Simulation summary

Compound; Case; Theory; Spontaneous polarization Ps (half the switched charge along c) [μC/cm²]
wurtzite AlN with O on 6.25% of the anion sites and compensating vacancies on 2.08% of the cation sites; (0001) film at -2% biaxial strain, Al47N45O3 cell, uniform polarization reversal through the layered hexagonal structure; r2SCAN meta-GGA; 140.1